[HSE12s] Ba2CaCu2ZnO6(101) in P4/mmm, No. 123, film 3.7 angstroms in thickness: electron work function = 3.7 eV